Calculated properties

compound  system  method  remark  IP [eV]
WMoTe<sub>4</sub>  sheet, in-plane ε<sub>xx</sub> = ε<sub>yy</sub> = +1%  optB86b-vdW  -  5.00
stannic sulfide  sheet  DFT (LDA)  -  6.46
CaI2  sheet  DFT-PBEsol  -  6.67
MoSeTe  sheet, in-plane ε<sub>xx</sub> = ε<sub>yy</sub> = +0.75%  AM05  doubtful  4.88
Si3C5  sheet, -1.6% biaxial strain in its plane  HSE06@PBE  doubtful  5.32
CdPbO<sub>2</sub>  sheet, in-plane ε<sub>xx</sub> = ε<sub>yy</sub> = +2%  HSE03  -  4.51
AlIn4GaTe3Se3  sheet, -1.5% biaxial strain in its plane  rSCAN  doubtful  5.83
SnGeBi<sub>4</sub>Te<sub>8</sub>  sheet, uniaxial strain ε<sub>yy</sub> = +1%, y in-plane and ⊥ shortest lattice vector  DFT-PBEsol  doubtful: the k-points may have missed a band edge, or a crossing of bands  5.14
chromic bromide  sheet  DFT (LDA)  -  6.36
In<sub>2</sub>NCl  sheet  PW91  -  5.63
indium(II) telluride  sheet  DFT-PBEsol  -  5.48
HfZrS<sub>4</sub>  sheet, in-plane ε<sub>xx</sub> = ε<sub>yy</sub> = +0.75%  LAK  -  6.89
HfTiSe4  sheet, on the lattice of HfZrSe4  DFT-PBEsol  -  5.47
moly disulfide  sheet, in-plane ε<sub>xx</sub> = ε<sub>yy</sub> = -0.8%  revPBE  -  5.78
SnPtSe<sub>4</sub>  sheet, fixed SnPtS<sub>4</sub> cell  HSEsol  -  5.70
InSbSeTe<sub>2</sub>  sheet, fixed BiSbSeTe<sub>2</sub> cell  HSE03  doubtful  5.36
ScSbTe<sub>3</sub>  sheet  DFT-HSE06  doubtful  4.86
Bi<sub>2</sub>In<sub>2</sub>As<sub>3</sub>Br<sub>3</sub>  sheet  vdW-DF-cx  doubtful  5.62
Ga<sub>2</sub>SeS  sheet  RPBE  doubtful  5.95
SnSe2  sheet  RPBE  -  5.80
ScSbSeTe<sub>2</sub>  sheet, -0.5% uniaxial strain along the shortest lattice vector  DFT-PBE  doubtful  5.77
SnGe<sub>3</sub>Se<sub>4</sub>  sheet  rSCAN  doubtful: it relaxed to a cell whose proportions differ from the given one's by over 8%  4.93
WMoS<sub>2</sub>Se<sub>2</sub>  sheet, +0.8% uniaxial strain along the shortest lattice vector  DFT-HSE06  -  5.90
elemental phosphorus  sheet  HSEsol  -  5.35
SnSb<sub>2</sub>Te<sub>4</sub>  sheet, in-plane ε<sub>xx</sub> = ε<sub>yy</sub> = +1.6%  DFT-HSE06  doubtful: the step to a band edge, which was taken from another method's bands, may not hold here  5.32
SnGeSSe  sheet  PW91  -  4.63
Ge<sub>2</sub>SSe  sheet, in-plane ε<sub>xx</sub> = ε<sub>yy</sub> = -2%  DFT-PBE  doubtful  4.02
MnBiSbTe<sub>4</sub>  sheet  DFT-PBEsol  -  4.65
HfZrSeS3O2  sheet, -2% biaxial strain in its plane  HSEsol  doubtful  5.64
GeSnSe<sub>4</sub>  sheet, fixed ZrSnSe<sub>4</sub> cell  WC  -  6.02
HfTi2Se6  sheet, +1.2% uniaxial strain in its plane, at right angles to a shortest lattice vector  HSEsol  doubtful: the step to a band edge, which was taken from another method's bands, may not hold here  5.38
Sb4Se3Te3  sheet  HSE06@PBE  -  5.24